monoclinic CrScBi2O6 in P21/c
functional: r2SCAN+U
remark: without LO-TO splitting
highest Γ-point phonon frequency: 646 1/cm

orthorhombic ZnNa2Ge in Cmcm, p-type carriers
functional: HSE06 + SOC
S at carrier concentration 1e+18 cm⁻³ and T = 300 K: -22 μV K⁻¹
S at carrier concentration 1e+19 cm⁻³ and T = 300 K: -6 μV K⁻¹
S at carrier concentration 1e+20 cm⁻³ and T = 300 K: 51 μV K⁻¹
S at carrier concentration 1e+21 cm⁻³ and T = 300 K: 23 μV K⁻¹

orthorhombic InBi3O7 in C2221
functional: r2SCAN + SOC
remark: The undoped crystal's own electrons and holes change the coefficient by 10 μV/K or more up to 10¹⁹ per cm³ at 300 K, up to 10²⁰ at 600 K and up to 10²¹ at 900 K, and the second set's often at heavier doping and lower temperature too. Those values, of which some even have their sign reversed, hang on the gap, and on giving electrons and holes the same relaxation time. r2SCAN usually makes a gap too narrow. HSE06 gives these bands a gap of 0.39 eV
intrinsic Seebeck coefficient at 300 K: -160 μV K⁻¹
intrinsic Seebeck coefficient at 600 K: -39 μV K⁻¹
intrinsic Seebeck coefficient at 900 K: 0 μV K⁻¹

triclinic Ga2BaGeS6 in P1
functional: r2SCAN
remark: signs depend on the cell's orientation
piezoelectric polarisation per unit strain, e11: 0.00 C/m2
piezoelectric polarisation per unit strain, e12: 0.02 C/m2
piezoelectric polarisation per unit strain, e13: -0.04 C/m2
piezoelectric polarisation per unit strain, e14: 0.18 C/m2
piezoelectric polarisation per unit strain, e15: 0.28 C/m2
piezoelectric polarisation per unit strain, e16: -0.04 C/m2

sarcopside Fe3(PO4)2 in P21/c, at 600 K
functional: r2SCAN+U
phonon thermal conductivity in the a direction inside one 100 nm grain: 2.1 W/m-K
lattice contribution to the thermal conductivity along b within one grain of size 100 nm: 2.4 W/m-K
lattice thermal conductivity κ_L of an individual 100 nm crystallite along the c axis: 2.0 W/m-K

orthorhombic CrLaO3
functional: r2SCAN+U
averaged La self-IFC: 179 N/m
averaged Cr self-IFC: 370 N/m
averaged O self-IFC: 186 N/m

rhombohedral TbTlSe2 in R-3m
functional: r2SCAN+rVV10
vibrational Helmholtz energy A_vib at 50 K: 17 meV per atom
vibrational Helmholtz energy A_vib at 100 K: 9 meV per atom
vibrational Helmholtz energy A_vib at 200 K: -22 meV per atom
vibrational Helmholtz energy A_vib at 298 K: -65 meV per atom
vibrational Helmholtz energy A_vib at 600 K: -241 meV per atom
vibrational Helmholtz energy A_vib at 1000 K: -534 meV per atom

monoclinic Sr2SnO8H8 in P21/c
functional: r2SCAN
vibrational frequency with the highest IR intensity: 3027 1/cm
I_IR of the strongest band: 2351 km/mol
total infrared intensity: 12492 km/mol
wavenumber of the highest-lying longitudinal polar phonon: 3768 1/cm

cubic In5AuS8 in F-43m, p-type carriers
functional: r2SCAN + SOC
remark: The undoped crystal's own electrons and holes change the coefficient by 10 μV/K or more up to 10²⁰ per cm³ at 300 K, up to 10²⁰ at 600 K and up to 10²¹ at 900 K, and the second set's often at heavier doping and lower temperature too. Those values, of which some even have their sign reversed, hang on the gap, and on giving electrons and holes the same relaxation time. r2SCAN usually makes a gap too narrow. HSE06 gives these bands a gap of 0.56 eV
S at carrier concentration 1e+18 cm⁻³ and T = 600 K: -81 μV K⁻¹
S at carrier concentration 1e+19 cm⁻³ and T = 600 K: -68 μV K⁻¹
S at carrier concentration 1e+20 cm⁻³ and T = 600 K: 134 μV K⁻¹
S at carrier concentration 1e+21 cm⁻³ and T = 600 K: 183 μV K⁻¹

chalcopyrite Ga2AsP in I-42d
functional: r2SCAN
vibrational frequency with the highest IR intensity: 339 1/cm
I_IR of the strongest band: 299 km/mol
total infrared intensity: 1056 km/mol
wavenumber of the highest-lying longitudinal polar phonon: 383 1/cm

orthorhombic ScCuSrTeS2 in Cmcm
functional: r2SCAN
remark: without LO-TO splitting
highest Γ-point phonon frequency: 306 1/cm

rhombohedral InZnPS in R3m, at a temperature of 300 K
functional: r2SCAN
frequency ω at which the normalized cumulative κ_L reaches 50%: 43 1/cm
frequency ω at which the normalized cumulative κ_L reaches 90%: 89 1/cm